Within transition-state theory on HSE06-D3(BJ)//r²SCAN+rVV10, the etch step (*O)SiF3 + H2O(g) + H2O(g) → *OH + H2O(g) + SiF3(OH)(g) (H2O breaking the last Si-O back bond, with a second H2O as the proton's relay; once the site has reacted with 2 HF) on a-SiO2 (4.1 OH/nm²) (reaction site: Si, initial bonds to F: 1.56, 1.57 and 1.57 Å, to O: 1.60 Å, bond broken: 1.60 Å, cell area: 1.45 nm²) (remark: r2SCAN+rVV10 missed its lab check on barriers; one patch of a glass that a learned potential made; one site of one small amorphous model; the products lie above the transition state; the surface is metastable, as it has a lower form) is found to have a common logarithm of the rate coefficient in s⁻¹ for crossing the barrier from the adsorbed state at 25 °C of 2.3, a common logarithm of the rate coefficient in s⁻¹ for crossing the barrier from the adsorbed state at 250 °C of 7.4 and a common logarithm of the rate coefficient in s⁻¹ for crossing the barrier from the adsorbed state at 600 °C of 10.2. Within transition-state theory on r²SCAN+rVV10, the reaction Ge2H6(g) → GeH3* + GeH3* (dissociative adsorption; the two halves go to facing atoms of two dimer rows) at whichever two nearby dimer atoms give the lowest path (bare Ge and bare Ge) on clean Si(001)-2×1 with its top two layers of Ge (surface supercell of 2.36 nm²) (remark: this method missed its lab check on barriers) is found to have a log10 of the rate coefficient in s⁻¹ for crossing the barrier out of the adsorbed state at 800 °C of 9.1 and a log10 of the rate coefficient in s⁻¹ for crossing the barrier out of the adsorbed state at 1000 °C of 9.6. The reaction GeH3SiH3(g) → GeH2SiH3* + H* (dissociative adsorption) at two bonded surface atoms (bare Si and bare Si) on Si(110) slab with the remaining surface sites capped by H atoms (simulation cell of area 1.25 nm²) was studied in transition-state theory on HSE06-D3(BJ)//r²SCAN+rVV10 (remark: r2SCAN+rVV10 missed its lab check on barriers), where its common logarithm of the rate coefficient in s⁻¹ for reaction from the adsorbed state at T = 800 °C equals 10.8 and its common logarithm of the rate coefficient in s⁻¹ for reaction from the adsorbed state at T = 1000 °C equals 11.1.